Computed values

r2SCAN ΔSCF on r2SCAN+rVV10 geometries gives an Ir atom (bonded to H and 9 C) of intact adsorbed (1,3-cyclohexadiene)(methylcyclopentadienyl)iridium on Ir(111), with a quarter layer of O in fcc hollows (2×2) (coverage 0.98 per nm²) (remark: its lab check passed, but had no case like this; less sure for a transition metal in a compound) an Ir 4f7/2 core-level binding energy relative to EF (calibrated against one experimental peak) of 61.89 eV, an Ir 4f7/2 binding energy shift relative to the substrate peak of 1.08 eV, an initial-state component of the Ir 4f7/2 binding energy shift with respect to the substrate line of -0.36 eV and a final-state contribution to the Ir 4f7/2 core-level shift relative to the substrate peak of 1.44 eV.